Relaxed structures from a DFT study of these cases:
- MoO2Cl2 adsorbed on a full inhibitor layer of octylphosphonic acid (bound by OctPO3H2 → OctPO3H2*; 4.5 per nm²) on amorphous Al2O3 with 7.2 OH per nm²
- the reaction [C8H17O3P]H* + MoO2Cl2 → [C8H17O3P]MoO2Cl* + HCl at a full inhibitor layer of octylphosphonic acid (bound by OctPO3H2 → OctPO3H2*; 4.5 per nm²) on amorphous Al2O3 with 7.2 OH per nm²
- the reaction O-H* + MoO2Cl2 → O-MoO2Cl* + HCl at a full inhibitor layer of octylphosphonic acid (bound by OctPO3H2 → OctPO3H2*; 4.5 per nm²) on amorphous Al2O3 with 7.2 OH per nm²
- MoO2Cl2 adsorbed on a full inhibitor layer of octylphosphonic acid (bound by OctPO3H2 → OctPO3H2*; 4.5 per nm²), less one molecule per cell, on amorphous Al2O3 with 7.2 OH per nm²
- the reaction [C8H17O3P]H* + MoO2Cl2 → [C8H17O3P]MoO2Cl* + HCl at a full inhibitor layer of octylphosphonic acid (bound by OctPO3H2 → OctPO3H2*; 4.5 per nm²), less one molecule per cell, on amorphous Al2O3 with 7.2 OH per nm²
- the reaction O-H* + MoO2Cl2 → O-MoO2Cl* + HCl at a full inhibitor layer of octylphosphonic acid (bound by OctPO3H2 → OctPO3H2*; 4.5 per nm²), less one molecule per cell, on amorphous Al2O3 with 7.2 OH per nm²

They can include metastable forms and reference structures, such as a clean host or a free molecule. Learned potentials proposed many of the starting structures, and made any amorphous part.

A slab (Al36C40Cl2H109MoO78P5), relaxed in r2SCAN+rVV10 with the first 52 atoms held:
271
Lattice="10.3634 0 0 -0.0736 10.699 0 0 0 37.5" pbc="T T F"
H 0.559 4.656 6
H 9.607 0.713 6.199
H 5.632 10.403 6.731
O 0.467 5.129 6.829
O 9.748 10.666 6.761
H 9.216 6.821 7.071
O 5.081 10.394 7.52
H 5.85 3.325 7.611
H 1.074 0.032 7.696
O 8.667 6.339 7.703
O 9.895 2.857 7.856
O 7.309 9.059 7.923
O 7.394 1.112 8.008
O 5.21 2.731 8.013
O 2.407 3.369 8.13
Al 9.449 4.684 8.081
Al 1.776 5.05 8.104
O 2.843 6.349 8.106
Al 8.641 10.293 8.097
O 1.708 0.529 8.281
Al 1.059 2.227 8.485
Al 5.694 1.061 8.626
O 7.882 4.029 8.639
O 9.609 8.793 8.656
Al 8.473 2.212 8.85
Al 5.698 9.097 8.78
Al 8.071 7.672 8.858
O 3.776 9.044 9.201
Al 3.864 3.176 9.336
O 0.419 4.942 9.326
O 9.387 0.712 9.424
Al 3.141 7.388 9.432
O 4.031 1.361 9.509
O 6.329 7.542 9.528
Al 2.936 10.63 9.5
O 5.972 10.427 9.972
Al 6.879 4.149 10.114
O 0.801 2.328 10.245
O 5.134 4.168 10.174
Al 10.305 8.272 10.16
O 1.593 7.613 10.329
O 9.011 7.104 10.36
O 7.605 2.534 10.503
O 2.728 4.054 10.619
Al 0.226 0.58 10.739
O 4.096 6.629 10.674
Al 0.954 4.024 10.782
O 1.936 10.629 10.955
O 7.274 5.504 11.122
Al 5.875 6.843 11.183
O 9.971 9.604 11.252
Al 4.009 4.947 11.604
Al 5.953 10.125 11.63
Al 8.89 5.918 11.701
O 10.008 4.514 11.914
Al 8.056 1.833 12.109
Al 2.032 7.201 12.081
O 6.401 8.471 12.205
O 9.761 1.273 12.288
O 4.432 10.576 12.404
O 6.923 0.559 12.626
O 4.619 3.527 12.65
O 5.259 5.963 12.595
O 0.293 7.408 12.631
O 2.522 5.628 12.712
Al 2.625 10.363 12.659
Al 10.136 9.117 12.877
O 2.789 8.521 12.973
O 2.344 1.478 13.199
O 7.755 3.184 13.224
O 8.579 5.932 13.509
O 0.969 10.189 13.49
Al 0.584 1.216 13.687
Al 3.576 2.575 13.677
Al 6.068 3.423 13.738
Al 9.429 4.267 13.834
Al 7.108 8.58 13.885
O 8.854 8.663 13.946
Al 5.327 0.277 13.956
O 0.157 2.86 14.254
Al 5.167 6.231 14.273
Al 9.966 6.925 14.313
O 5.124 1.951 14.444
O 0.474 5.373 14.496
Al 2.234 5.484 14.606
O 2.904 3.808 14.748
O 3.646 10.149 14.721
O 6.521 7.223 14.808
Al 2.867 8.431 14.843
H 0.796 3.233 14.878
O 5.999 4.769 14.885
O 3.602 6.764 14.85
O 6.375 9.927 14.867
O 1.077 7.884 15.093
O 10.304 0.631 15.391
Al 7.52 5.778 15.43
H 3.393 0.02 15.467
O 8.54 4.274 15.521
H 10.269 10.368 15.474
H 9.308 0.938 15.628
H 3.315 3.67 15.659
O 8.004 1.342 15.909
O 9.022 6.876 15.904
H 1.026 7.694 16.039
O 2.781 1.365 16.229
H 8.784 7.776 16.178
Al 7.041 10.624 16.357
Al 8.18 2.943 16.574
O 2.205 5.456 16.609
H 1.946 1.319 16.719
O 2.86 8.714 16.688
H 3.343 1.943 16.776
O 8.258 9.475 17.019
H 5.741 3.479 17.108
O 3.99 3.695 17.055
O 6.887 5.942 17.198
O 6.643 3.257 17.431
H 9.519 5.818 17.468
H 5.285 5.906 17.507
P 3.249 4.918 17.574
O 5.951 0.171 17.653
H 7.956 8.704 17.739
H 8.819 10.105 17.66
H 0.224 8.547 17.837
O 9.364 2.754 17.858
O 4.367 6.023 17.889
P 2.518 8.886 18.156
H 1.006 7.026 18.262
H 6.587 2.692 18.358
O 9.135 5.652 18.351
O 1.104 1.682 18.516
P 7.696 6.31 18.463
C 0.948 8.087 18.521
O 9.374 0.279 18.638
H 1.559 0.785 18.642
H 4.018 7.408 18.595
O 7.746 7.798 18.684
O 2.408 10.305 18.651
P 9.913 1.671 18.794
H 1.84 3.727 18.951
O 3.665 8.233 19.02
H 3.649 0.372 19.096
P 5.853 0.657 19.129
C 2.487 4.586 19.149
O 4.368 1.017 19.424
O 6.668 1.897 19.411
H 1.837 5.419 19.422
H 6.86 4.469 19.704
H 4.314 3.666 19.864
C 7.021 5.53 19.913
H 9.754 8.123 19.993
C 0.467 8.309 19.962
H 5.738 9.146 19.958
H 7.352 9.844 20
H 6.039 5.98 20.088
H 0.596 9.368 20.199
C 6.3 10.046 20.22
C 3.483 4.259 20.263
C 9.666 2.237 20.476
H 8.61 2.511 20.551
H 10.262 3.147 20.611
H 3.911 5.189 20.654
H 2.247 7.424 20.812
H 8.898 5.26 20.938
H 2.467 2.523 20.993
H 0.803 6.434 20.985
C 1.173 7.466 21.02
C 7.918 5.705 21.14
H 9.442 0.27 21.313
H 8.089 6.771 21.328
H 0.71 0.903 21.445
C 2.842 3.471 21.398
C 10.014 1.181 21.524
C 6.11 10.397 21.695
H 1.97 4.017 21.787
H 6.741 0.612 21.934
H 5.054 10.618 21.89
H 4.722 2.73 22.118
H 7.076 4.003 22.146
H 6.041 8.343 22.333
C 7.306 5.054 22.37
C 0.978 8.032 22.418
H 1.268 9.091 22.406
H 7.635 9.069 22.438
C 3.815 3.19 22.533
H 6.341 5.53 22.592
C 6.568 9.266 22.609
H 10.276 8.015 22.688
C 9.716 1.648 22.943
H 8.662 1.952 23.007
H 4.132 4.141 22.983
H 3.027 1.299 23.189
H 10.306 2.547 23.166
H 2.844 7.278 23.164
H 9.16 4.64 23.38
C 1.794 7.318 23.486
C 3.244 2.287 23.618
C 8.2 5.126 23.598
H 1.463 6.275 23.583
H 9.377 10.366 23.744
H 8.432 6.174 23.824
H 0.701 0.315 23.96
C 10.001 0.584 23.994
H 2.284 2.688 23.969
C 6.329 9.566 24.081
H 5.259 9.756 24.239
H 6.845 10.498 24.351
H 5.167 1.8 24.459
H 7.328 3.423 24.579
H 6.296 7.511 24.726
H 1.96 9.077 24.702
C 4.181 2.134 24.808
C 7.561 4.471 24.813
C 1.711 8.016 24.835
H 7.86 8.287 24.891
H 6.592 4.951 25.011
C 6.782 8.453 25.016
H 0.674 7.997 25.196
H 4.344 3.121 25.263
H 3.61 0.162 25.446
C 9.639 1.024 25.406
H 8.573 1.289 25.441
H 3.663 7.446 25.542
H 10.187 1.943 25.648
C 3.677 1.17 25.874
H 9.376 4.045 25.894
C 2.625 7.428 25.9
H 2.373 6.368 26.028
C 8.41 4.53 26.074
H 2.653 1.444 26.157
H 9.367 9.73 26.207
H 8.636 5.577 26.312
C 6.479 8.75 26.479
H 0.575 10.457 26.47
C 9.863 10.675 26.469
O 1.712 3.841 26.561
H 5.4 8.907 26.6
H 5.599 0.876 26.826
H 6.954 9.698 26.761
C 4.577 1.149 27.102
H 7.571 2.811 27.054
H 6.52 6.698 27.111
H 2.765 9.225 27.096
C 2.516 8.168 27.225
C 7.715 3.878 27.262
H 6.709 4.3 27.355
H 8.029 7.551 27.36
C 6.94 7.659 27.434
H 4.629 2.137 27.568
H 1.497 8.115 27.617
H 4.234 0.438 27.857
C 9.507 0.402 27.866
H 8.417 0.529 27.889
H 3.188 7.76 27.983
H 9.926 1.391 28.08
Mo 2.131 4.288 28.124
Cl 4.246 5.048 28.195
H 9.449 3.594 28.528
C 8.458 4.053 28.576
O 1.096 5.528 28.572
H 9.481 9.117 28.745
H 8.603 5.11 28.81
C 6.548 7.935 28.878
C 9.865 10.121 28.948
H 5.462 8.011 28.979
H 0.591 10.051 28.995
H 6.977 8.878 29.227
H 7.926 3.588 29.409
Cl 1.874 2.534 29.509
H 6.891 7.144 29.549
H 9.505 10.422 29.934

A slab (Al36C40Cl2H109MoO78P5), relaxed in r2SCAN+rVV10 with the first 52 atoms held:
271
Lattice="10.3634 0 0 -0.0736 10.699 0 0 0 37.5" pbc="T T F"
H 0.559 4.656 6
H 9.607 0.713 6.199
H 5.632 10.403 6.731
O 0.467 5.129 6.829
O 9.748 10.666 6.761
H 9.216 6.821 7.071
O 5.081 10.394 7.52
H 5.85 3.325 7.611
H 1.074 0.032 7.696
O 8.667 6.339 7.703
O 9.895 2.857 7.856
O 7.309 9.059 7.923
O 7.394 1.112 8.008
O 5.21 2.731 8.013
O 2.407 3.369 8.13
Al 9.449 4.684 8.081
Al 1.776 5.05 8.104
O 2.843 6.349 8.106
Al 8.641 10.293 8.097
O 1.708 0.529 8.281
Al 1.059 2.227 8.485
Al 5.694 1.061 8.626
O 7.882 4.029 8.639
O 9.609 8.793 8.656
Al 8.473 2.212 8.85
Al 5.698 9.097 8.78
Al 8.071 7.672 8.858
O 3.776 9.044 9.201
Al 3.864 3.176 9.336
O 0.419 4.942 9.326
O 9.387 0.712 9.424
Al 3.141 7.388 9.432
O 4.031 1.361 9.509
O 6.329 7.542 9.528
Al 2.936 10.63 9.5
O 5.972 10.427 9.972
Al 6.879 4.149 10.114
O 0.801 2.328 10.245
O 5.134 4.168 10.174
Al 10.305 8.272 10.16
O 1.593 7.613 10.329
O 9.011 7.104 10.36
O 7.605 2.534 10.503
O 2.728 4.054 10.619
Al 0.226 0.58 10.739
O 4.096 6.629 10.674
Al 0.954 4.024 10.782
O 1.936 10.629 10.955
O 7.274 5.504 11.122
Al 5.875 6.843 11.183
O 9.971 9.604 11.252
Al 4.009 4.947 11.604
Al 5.952 10.126 11.631
Al 8.89 5.918 11.701
O 10.008 4.514 11.914
Al 8.057 1.833 12.109
Al 2.032 7.202 12.082
O 6.4 8.471 12.205
O 9.762 1.273 12.288
O 4.431 10.574 12.409
O 6.923 0.56 12.623
O 4.621 3.526 12.649
O 5.258 5.963 12.594
O 0.293 7.408 12.631
O 2.522 5.628 12.711
Al 2.623 10.36 12.657
Al 10.135 9.116 12.878
O 2.788 8.521 12.977
O 2.346 1.474 13.201
O 7.757 3.183 13.224
O 8.578 5.932 13.51
O 0.968 10.188 13.489
Al 0.586 1.216 13.687
Al 3.579 2.573 13.675
Al 6.07 3.421 13.739
Al 9.429 4.267 13.833
Al 7.109 8.579 13.883
O 8.854 8.661 13.946
Al 5.324 0.273 13.961
O 0.159 2.86 14.252
Al 5.168 6.23 14.273
Al 9.966 6.926 14.313
O 5.126 1.949 14.444
O 0.474 5.373 14.492
Al 2.234 5.482 14.603
O 2.903 3.805 14.744
O 3.65 10.142 14.736
O 3.603 6.764 14.848
O 6.522 7.223 14.807
H 0.799 3.233 14.875
O 6.001 4.768 14.884
Al 2.866 8.428 14.851
O 6.381 9.928 14.865
O 1.074 7.887 15.095
O 10.316 0.635 15.397
Al 7.521 5.778 15.429
H 3.4 0.015 15.481
O 8.541 4.275 15.524
H 10.284 10.373 15.482
H 9.321 0.941 15.632
H 3.316 3.669 15.654
O 8.015 1.346 15.907
O 9.023 6.875 15.905
H 1.022 7.696 16.041
O 2.789 1.366 16.237
H 8.787 7.774 16.182
Al 7.049 10.629 16.351
Al 8.19 2.944 16.58
O 2.202 5.457 16.595
H 1.956 1.32 16.727
O 2.85 8.697 16.705
H 3.353 1.943 16.784
O 3.997 3.704 17.049
O 8.264 9.483 17.021
H 5.752 3.479 17.123
O 6.884 5.944 17.196
O 6.655 3.254 17.445
H 9.518 5.794 17.467
H 5.283 5.918 17.502
O 5.953 0.184 17.634
P 3.249 4.926 17.562
H 7.966 8.711 17.733
H 8.823 10.116 17.667
O 9.376 2.752 17.863
O 4.361 6.036 17.877
H 0.198 8.602 17.877
P 2.503 8.882 18.171
O 9.129 5.629 18.349
H 0.946 7.059 18.281
H 6.601 2.687 18.366
O 1.112 1.684 18.536
P 7.697 6.304 18.46
C 0.92 8.119 18.547
O 9.385 0.277 18.638
H 3.99 7.392 18.613
H 1.565 0.785 18.657
O 7.768 7.791 18.681
O 2.416 10.308 18.654
P 9.92 1.671 18.804
H 1.835 3.735 18.933
O 3.625 8.207 19.049
H 3.646 0.396 19.072
P 5.845 0.657 19.114
C 2.477 4.598 19.129
O 4.363 1.051 19.384
O 6.683 1.876 19.42
H 1.823 5.431 19.391
H 6.814 4.475 19.689
H 5.697 9.119 19.817
H 4.294 3.678 19.856
C 7.01 5.527 19.907
C 0.466 8.335 20.001
H 9.739 8.255 20.028
H 7.295 9.815 20.032
H 6.044 6.008 20.096
C 3.469 4.283 20.248
C 6.228 10.002 20.181
H 0.702 9.363 20.288
C 9.657 2.229 20.488
H 8.61 2.538 20.541
H 3.906 5.217 20.621
H 10.282 3.114 20.652
H 0.657 6.366 20.849
H 8.884 5.184 20.913
H 2.154 7.294 20.868
H 2.427 2.576 21.012
C 1.071 7.369 21.013
C 7.923 5.661 21.127
H 9.366 0.244 21.245
H 8.134 6.72 21.318
C 2.83 3.52 21.399
H 0.627 0.851 21.502
C 9.932 1.139 21.524
C 5.903 10.244 21.654
H 1.981 4.088 21.804
H 4.861 10.569 21.753
H 6.595 0.361 22.046
H 4.699 2.719 22.059
H 7.054 3.979 22.146
H 5.507 8.173 22.063
C 7.301 5.027 22.361
C 0.795 7.789 22.45
H 7.157 8.661 22.419
C 3.834 3.23 22.502
C 6.11 8.986 22.491
H 6.347 5.523 22.582
H 10.075 7.885 22.605
H 1.213 8.79 22.617
C 9.541 1.548 22.94
H 8.509 1.923 22.93
H 4.215 4.176 22.909
H 2.907 1.432 23.24
H 10.168 2.384 23.278
H 0.944 5.824 23.317
H 2.452 6.724 23.318
H 9.157 4.609 23.368
C 1.369 6.824 23.478
H 9.002 10.237 23.534
C 3.289 2.382 23.642
C 8.201 5.103 23.584
H 8.445 6.155 23.789
C 9.647 0.391 23.925
H 0.326 0.052 23.982
C 5.732 9.186 23.95
H 4.708 9.577 24.003
H 2.43 2.885 24.108
H 5.221 1.635 24.206
H 5.194 7.142 24.362
H 6.376 9.964 24.384
H 7.423 3.404 24.649
C 4.353 2.101 24.692
C 7.569 4.478 24.818
H 6.856 7.538 24.762
C 5.829 7.925 24.798
C 1.102 7.254 24.913
H 6.565 4.9 24.959
H 4.717 3.051 25.105
H 0.019 7.345 25.067
H 1.513 8.261 25.073
C 9.148 0.721 25.326
H 8.103 1.056 25.269
H 3.51 0.262 25.437
H 9.715 1.569 25.732
C 3.897 1.208 25.834
H 1.305 5.293 25.771
H 2.767 6.262 25.845
H 8.614 9.386 25.861
H 9.395 4.309 25.957
C 1.676 6.307 25.959
C 8.375 4.692 26.09
C 5.429 8.156 26.249
H 5.866 0.483 26.3
H 3.038 1.682 26.332
H 8.481 5.772 26.264
H 4.393 8.52 26.288
H 10.22 9.901 26.331
C 9.176 10.235 26.278
H 4.987 6.1 26.714
H 6.046 8.96 26.667
C 5.022 0.939 26.821
H 6.619 6.598 27.103
C 5.575 6.927 27.132
H 7.855 2.951 27.237
H 5.383 1.866 27.268
O 0.825 2.983 27.33
C 7.746 4.039 27.316
H 6.666 4.237 27.313
C 1.315 6.732 27.376
H 0.232 6.719 27.521
H 7.697 0.147 27.636
H 4.724 0.261 27.623
H 1.662 7.75 27.577
C 8.669 10.522 27.685
H 9.298 0.672 28.103
H 1.761 6.08 28.13
H 8.236 8.464 28.205
Cl 3.732 3.824 28.452
H 9.43 4.382 28.636
C 8.348 4.533 28.623
C 5.16 7.185 28.573
H 4.101 7.449 28.636
C 8.792 9.317 28.607
Mo 1.798 2.695 28.667
H 9.834 9.006 28.71
H 8.166 5.604 28.756
Cl 2.029 0.477 28.976
H 5.735 8.012 28.999
H 5.324 6.31 29.206
H 7.93 4.016 29.489
H 8.404 9.527 29.605
O 0.984 3.316 29.993

A slab (Al36C40Cl2H109MoO78P5), relaxed in r2SCAN+rVV10 with the first 52 atoms held:
271
Lattice="10.3634 0 0 -0.0736 10.699 0 0 0 37.5" pbc="T T F"
H 0.559 4.656 6
H 9.607 0.713 6.199
H 5.632 10.403 6.731
O 0.467 5.129 6.829
O 9.748 10.666 6.761
H 9.216 6.821 7.071
O 5.081 10.394 7.52
H 5.85 3.325 7.611
H 1.074 0.032 7.696
O 8.667 6.339 7.703
O 9.895 2.857 7.856
O 7.309 9.059 7.923
O 7.394 1.112 8.008
O 5.21 2.731 8.013
O 2.407 3.369 8.13
Al 9.449 4.684 8.081
Al 1.776 5.05 8.104
O 2.843 6.349 8.106
Al 8.641 10.293 8.097
O 1.708 0.529 8.281
Al 1.059 2.227 8.485
Al 5.694 1.061 8.626
O 7.882 4.029 8.639
O 9.609 8.793 8.656
Al 8.473 2.212 8.85
Al 5.698 9.097 8.78
Al 8.071 7.672 8.858
O 3.776 9.044 9.201
Al 3.864 3.176 9.336
O 0.419 4.942 9.326
O 9.387 0.712 9.424
Al 3.141 7.388 9.432
O 4.031 1.361 9.509
O 6.329 7.542 9.528
Al 2.936 10.63 9.5
O 5.972 10.427 9.972
Al 6.879 4.149 10.114
O 0.801 2.328 10.245
O 5.134 4.168 10.174
Al 10.305 8.272 10.16
O 1.593 7.613 10.329
O 9.011 7.104 10.36
O 7.605 2.534 10.503
O 2.728 4.054 10.619
Al 0.226 0.58 10.739
O 4.096 6.629 10.674
Al 0.954 4.024 10.782
O 1.936 10.629 10.955
O 7.274 5.504 11.122
Al 5.875 6.843 11.183
O 9.971 9.604 11.252
Al 4.009 4.947 11.604
Al 5.954 10.124 11.63
Al 8.89 5.918 11.707
O 10.007 4.513 11.919
Al 8.06 1.829 12.108
Al 2.025 7.194 12.075
O 6.401 8.473 12.213
O 9.763 1.271 12.286
O 4.434 10.584 12.398
O 6.927 0.554 12.63
O 4.623 3.528 12.639
O 5.256 5.962 12.592
O 0.282 7.397 12.626
O 2.513 5.619 12.706
Al 2.627 10.36 12.663
Al 10.134 9.111 12.875
O 2.791 8.509 12.961
O 2.335 1.47 13.211
O 7.757 3.177 13.225
O 8.566 5.919 13.527
O 0.973 10.174 13.491
Al 3.573 2.574 13.649
Al 0.568 1.196 13.703
Al 6.067 3.413 13.735
Al 9.43 4.251 13.843
Al 7.102 8.592 13.898
O 8.852 8.648 13.944
Al 5.332 0.276 13.955
O 0.151 2.844 14.272
Al 5.164 6.228 14.267
Al 9.96 6.926 14.316
O 5.112 1.952 14.434
O 0.462 5.369 14.492
Al 2.222 5.465 14.588
O 2.895 3.788 14.74
O 3.638 10.143 14.696
O 3.594 6.747 14.841
O 6.516 7.221 14.804
Al 2.866 8.422 14.823
H 0.761 3.185 14.942
O 5.998 4.765 14.874
O 6.366 9.931 14.887
O 1.078 7.874 15.088
O 10.19 0.589 15.331
H 3.413 0.052 15.432
Al 7.526 5.772 15.387
H 10.13 10.328 15.432
O 8.532 4.264 15.536
H 9.22 0.93 15.61
H 3.321 3.673 15.648
O 9.014 6.882 15.915
O 7.943 1.348 15.96
H 1.045 7.651 16.027
H 8.755 7.784 16.191
O 2.829 1.265 16.332
Al 7.026 10.596 16.414
Al 8.142 2.947 16.607
O 2.167 5.457 16.588
H 3.374 1.963 16.738
O 2.891 8.675 16.672
O 3.966 3.714 17.037
O 8.181 9.38 17.014
H 2.495 0.757 17.09
H 5.692 3.507 17.075
O 6.855 5.956 17.176
O 6.587 3.295 17.423
H 9.439 5.986 17.41
H 5.198 5.936 17.488
P 3.2 4.921 17.563
H 8.747 9.937 17.63
O 5.919 0.178 17.71
H 0.233 8.514 17.783
O 4.306 6.034 17.916
O 9.25 2.815 17.967
H 7.763 8.462 17.992
P 2.509 8.895 18.121
H 6.501 2.74 18.343
O 9.116 5.781 18.323
H 1.037 7.021 18.256
P 7.626 6.267 18.459
C 0.953 8.085 18.492
O 2.359 10.346 18.521
O 9.235 0.331 18.708
H 1.388 0.846 18.749
O 0.972 1.743 18.732
H 3.993 7.455 18.656
O 7.549 7.772 18.781
P 9.764 1.715 18.91
H 1.867 3.635 18.926
O 3.642 8.297 19.042
H 3.617 0.355 19.125
C 2.429 4.552 19.122
P 5.817 0.686 19.176
O 6.561 1.975 19.435
H 1.697 5.324 19.363
O 4.318 0.971 19.51
H 6.97 4.368 19.693
H 4.302 3.783 19.874
C 7.009 5.439 19.902
H 9.737 8.005 19.92
C 0.421 8.316 19.912
H 7.384 9.931 19.986
H 5.98 5.778 20.052
H 5.779 9.214 20.104
H 0.409 9.391 20.11
C 3.432 4.331 20.254
C 6.351 10.127 20.284
C 9.517 2.273 20.601
H 3.797 5.3 20.614
H 8.454 2.482 20.737
H 10.073 3.211 20.716
H 1.196 6.518 20.831
H 8.893 5.383 20.943
H 2.507 2.568 21.036
C 1.155 7.594 21.036
C 7.868 5.718 21.136
H 2.191 7.939 21.099
H 0.68 0.942 21.348
H 7.918 6.796 21.313
C 2.851 3.537 21.415
H 9.415 0.306 21.451
C 10.008 1.217 21.589
H 1.969 4.051 21.821
C 6.302 10.524 21.759
H 6.929 0.759 21.909
H 5.342 0.024 22.066
H 4.795 2.916 22.061
H 7.097 3.972 22.135
H 9.762 7.481 22.247
H 7.93 9.227 22.288
C 7.331 5.016 22.377
C 0.436 7.811 22.36
C 3.879 3.317 22.515
H 6.349 8.493 22.465
H 0.391 8.885 22.563
C 6.905 9.426 22.628
H 6.379 5.476 22.676
H 4.154 4.283 22.96
C 9.952 1.637 23.053
H 3.179 1.396 23.159
H 0.207 2.531 23.204
H 9.244 4.552 23.223
H 3.17 7.421 23.223
H 8.925 1.92 23.322
H 1.138 6.029 23.362
C 8.319 5.054 23.533
H 1.089 0.227 23.633
C 3.413 2.37 23.609
C 1.053 7.106 23.56
H 8.599 6.09 23.752
H 9.741 10.327 23.777
C 0.077 0.51 23.951
H 2.478 2.739 24.049
C 2.409 7.66 23.976
H 2.349 8.756 24.011
C 6.923 9.739 24.117
H 5.397 1.861 24.271
H 7.452 10.685 24.291
H 0.37 7.199 24.414
H 5.897 9.895 24.471
H 7.388 3.405 24.559
H 8.62 8.508 24.604
C 4.443 2.182 24.713
H 7.087 7.675 24.692
C 7.797 4.395 24.801
C 7.578 8.628 24.929
H 4.966 7.601 25.115
H 4.646 3.148 25.195
H 6.95 4.975 25.194
H 3.856 0.202 25.262
H 2.991 6.057 25.276
C 2.862 7.145 25.335
C 0.104 0.801 25.443
H 9.682 3.631 25.483
H 0.717 1.69 25.637
H 9.456 1.043 25.797
C 4.013 1.165 25.76
C 4.146 7.804 25.808
C 8.864 4.245 25.876
H 4.024 8.888 25.864
H 1.591 10.087 25.858
H -0.021 9.428 26.028
H 9.305 5.224 26.1
H 2.063 7.321 26.066
H 3.036 1.453 26.163
C 0.586 10.32 26.231
C 7.537 8.843 26.435
H 5.995 0.708 26.511
O 2.079 3.834 26.548
H 6.5 9.01 26.75
H 8.082 9.761 26.692
H 4.454 7.459 26.795
C 5.015 1.003 26.894
H 7.865 2.659 26.927
H 7.568 6.76 26.938
H 9.152 7.503 26.906
C 8.333 3.623 27.16
C 8.113 7.67 27.216
H 5.153 1.942 27.436
H 4.696 0.245 27.614
H 7.534 4.255 27.562
C 0.66 10.549 27.732
Cl 4.871 4.917 27.772
H 1.316 0.759 27.925
H 10.199 2.778 27.853
Mo 2.693 4.403 28.002
H 10.091 0.048 28.122
H 2.306 9.195 28.117
C 9.406 3.433 28.222
H 0.72 8.456 28.304
O 1.829 5.785 28.401
H 9.854 4.393 28.492
C 1.287 9.375 28.47
C 8.051 7.866 28.723
H 8.608 8.756 29.025
H 9.005 2.985 29.133
H 7.018 7.995 29.057
H 8.473 7.013 29.259
H 1.333 9.548 29.547
Cl 2.472 2.852 29.616
